Calculated properties

amorphous HfO2 with 6.7 OH per 100 Å² of surface, reaction [C6H6N]* + HfCp2Me2 → Me* + [C6H6N]Hf(C5H5)2Me (HfCp2Me2 = bis(cyclopentadienyl)dimethylhafnium) at a full inhibitor layer of aniline (bound by aniline + OH* → C6H6N* + H2O; 4.2 per nm²), supercell area 1.19 nm², p_gas = 10 Pa | transition-state theory on r2SCAN+rVV10 (remark: not checked against measurements; one patch of a glass that a learned potential made; with estimated vibrations) | log10 of the first-order rate constant for desorption of the gaseous product in s⁻¹ at 250 °C: 11.0 | log10 γ (γ = reaction probability per collision) at 250 °C: -23.9